V2Mo4N7 (space group P63mc) was studied in r2SCAN, where its shear modulus equals 246 GPa and its Young's modulus E equals 601 GPa.

monoclinic YCF (space group C2/m, No. 12) was studied in r2SCAN, where its shear modulus equals 37 GPa and its Young's modulus E equals 96 GPa.

Sr2CoUO6 (space group P21/c) was studied in r2SCAN+U, where its shear modulus equals 50 GPa and its Young's modulus E equals 132 GPa.

Within r2SCAN, hexagonal Hf2Pd4Pt9 (space group P63/mcm, No. 193) is found to have a shear modulus of 75 GPa and a Young's modulus E of 203 GPa.